{"formula": "In (101)/YPO4 (100) (zircon structure)", "xc": "r2SCAN+rVV10 with HSE06 band edges", "n-type Schottky barrier height [eV]": 3.04}
{"formula": "LaFeO3 (100)/Cu3TaS4 (110) heterojunction", "xc": "r2SCAN+rVV10 with HSE06 band edges", "valence band discontinuity ΔEv (positive if higher in LaFeO3) [eV]": -1.43, "conduction band discontinuity ΔEc (positive if higher in LaFeO3) [eV]": -0.61}
{"formula": "Cmcm CrB(010) on P2/c ScNbO4(110)", "xc": "r2SCAN+rVV10", "shortest interfacial contact distance [Å]": 1.86, "interfacial dipole [eV]": -0.42}
{"formula": "CuZn(110) on ZnTiO3(0001) (ilmenite structure)", "xc": "r2SCAN+rVV10 with HSE06 band edges", "n-type Schottky barrier height [eV]": 1.97}
{"formula": "Pt (111)/Ga2O3 (010) (β-gallia structure)", "xc": "r2SCAN+rVV10 with HSE06 band edges", "n-type Schottky barrier height [eV]": 1.64, "experiment": "Pt on Ga2O3 (β): Schottky barrier for electrons = 1.39 eV (single crystal, (100) face, 298 K, I-V thermionic emission)"}
{"formula": "amorphous Ga0.7Al0.3O0.91N0.39 on InAlAs2", "xc": "r2SCAN meta-GGA", "remark": "a learned potential made the glass; this method failed its lab check", "density of the dielectric [g/cm³]": 4.354, "high-frequency dielectric constant of the insulator": 3.666}
{"formula": "P-43n Ag3PO4(110) on F-43m BAs(110)", "xc": "r2SCAN+rVV10 with HSE06 band edges", "valence band discontinuity ΔEv (positive if higher in Ag3PO4) [eV]": -1.48, "conduction band discontinuity ΔEc (positive if higher in Ag3PO4) [eV]": -1.47}
{"formula": "CuInS2 (101)/AgGaS2 (101) junction", "xc": "r2SCAN+rVV10", "ideal work of separation [J m-2]": 1.26, "shortest interfacial contact distance [Å]": 2.30, "interfacial dipole [eV]": -0.13}
{"formula": "NiS (02-21)/SiC2N4 (110) interface", "xc": "r2SCAN+rVV10 with HSE06 band edges", "remark": "this method failed a lab check: a barrier's change between two metals on one substrate", "n-type Schottky barrier height [eV]": 3.75, "p-type Schottky barrier height [eV]": 1.81}
{"formula": "substitutional Se on the Si site at the Er3Si5(0001)/Si(111) interface", "case": "1.3×10¹⁴ per cm²", "xc": "r2SCAN meta-GGA", "remark": "a lone dopant may differ; an idealized interface; this method failed its lab check", "electron barrier height [eV]": 0.07, "hole barrier height [eV]": 0.71}
{"formula": "InP (001)–TiB interface", "xc": "r2SCAN with HSE06 band edges", "remark": "this method failed its lab check", "n-type Schottky barrier height [eV]": 0.55, "p-type Schottky barrier height [eV]": 0.78}
{"formula": "vertical WSe2/PtSeS heterostructure of monolayers", "xc": "r2SCAN+rVV10 with HSE06 band edges", "conduction band discontinuity ΔEc (positive if higher in WSe2) [eV]": 0.972}
{"formula": "La0.6Ta0.4O1.38N0.35/GaN", "xc": "dielectric-dependent PBE0", "remark": "a learned potential made the glass", "theoretical band-gap energy of the gate insulator [eV]": 4.500}
{"formula": "I-42d CuInS2(110) on Cmc21 HfGeTe4(010)", "xc": "r2SCAN+rVV10", "work of separation W_sep [J m-2]": 0.33, "shortest interfacial contact distance [Å]": 3.02, "interfacial dipole [eV]": 0.55}
{"formula": "substitutional Al on the Ge site at the TiGe2(010)/Ge(001) interface", "case": "1.24×10¹⁴ per cm²", "xc": "HSE06 hybrid DFT", "remark": "an idealized interface; the same calculation in r2SCAN failed its lab check", "ΔφBn, doped minus clean interface [eV]": 0.11}
{"formula": "monoclinic HfZrO4 (001) [ferroelectric hafnia (100)]/KF (100) heterojunction", "xc": "r2SCAN+rVV10 with HSE06 band edges", "valence band discontinuity ΔEv (positive if higher in HfZrO4) [eV]": 1.57, "conduction band discontinuity ΔEc (positive if higher in HfZrO4) [eV]": -1.11}
{"formula": "LaSn3 (100)/CdP2 (100) junction", "xc": "r2SCAN+rVV10", "remark": "this method failed a lab check: work of separation", "work of separation W_sep [J m-2]": 0.98}
{"formula": "Cd(0001) on ZrO2(100) (polar orthorhombic hafnia structure)", "xc": "r2SCAN+rVV10 with HSE06 band edges", "n-type Schottky barrier height [eV]": 0.95}
{"formula": "InAs (100)/ZnGa2Te4 (100) junction", "xc": "r2SCAN+rVV10", "work of separation W_sep [J m-2]": 1.16, "shortest interfacial contact distance [Å]": 2.39, "interfacial dipole [eV]": -0.62}
{"formula": "GaN (10-10)–Ag3Sb interface", "xc": "r2SCAN with HSE06 band edges", "remark": "this method failed its lab check", "n-type Schottky barrier height [eV]": 1.34, "p-type Schottky barrier height [eV]": 1.81}
{"formula": "Ga2AsP (110)–TaC interface", "xc": "r2SCAN meta-GGA", "areal energy density of the interface [J m-2]": 1.11}
{"formula": "AlAs (110)/Li2AgSb (110) junction", "xc": "r2SCAN+rVV10", "work of separation W_sep [J m-2]": 0.76, "shortest interfacial contact distance [Å]": 2.51, "interfacial dipole [eV]": 0.44}
{"formula": "InP (110)/Bi2O2Se (103) heterojunction", "xc": "r2SCAN+rVV10 with HSE06 band edges", "valence band discontinuity ΔEv (positive if higher in InP) [eV]": 0.18}
{"formula": "RhSi on ZnO(10-10)", "xc": "r2SCAN meta-GGA", "areal energy density of the interface [J m-2]": 1.33}
{"formula": "Cr3Si on amorphous ZrO2", "xc": "r2SCAN meta-GGA", "remark": "a learned potential made the glass", "metal work function after separation from the dielectric [eV]": 4.218, "work of separation with slabs frozen at the interface geometry [J m-2]": 1.739}
{"formula": "InGaSb2 (100) [zincblende (110)]/MgSb2O6 (100) heterojunction", "xc": "r2SCAN+rVV10 with HSE06 band edges", "valence band discontinuity ΔEv (positive if higher in InGaSb2) [eV]": 3.47, "conduction band discontinuity ΔEc (positive if higher in InGaSb2) [eV]": 0.31}
{"formula": "CoAl (110)/Sr-terminated SrHfO3 (010) (orthorhombic perovskite structure)", "xc": "r2SCAN+rVV10 with HSE06 band edges", "n-type Schottky barrier height [eV]": 2.71}
{"formula": "hexagonal BN (0001)/HfSe2 monolayer junction", "xc": "r2SCAN+rVV10", "remark": "an idealized interface; this method failed its lab check", "clamped-ion inverse interface capacitance [m²/F]": 8.3, "interface contribution to EOT (frozen ions) [Å]": 2.9}
{"formula": "Si0.5Ta0.5O1.93N0.21/GaN", "xc": "r2SCAN meta-GGA", "remark": "a learned potential made the glass", "density of the dielectric [g/cm³]": 4.773, "high-frequency dielectric constant of the insulator": 3.144}
{"formula": "LaTe (100)/TlBiTe2 (10-14) junction", "xc": "r2SCAN+rVV10", "remark": "this method failed a lab check: work of separation", "work of separation W_sep [J m-2]": 1.31}
{"formula": "Ge (111)–ScNi2 interface", "xc": "r2SCAN with HSE06 band edges", "remark": "this method failed its lab check", "n-type Schottky barrier height [eV]": 0.43, "p-type Schottky barrier height [eV]": 0.22}
{"formula": "P213 PtAl(100) on Pnma GeS(001)", "xc": "r2SCAN+rVV10", "shortest interfacial contact distance [Å]": 2.32, "interfacial dipole [eV]": -0.11}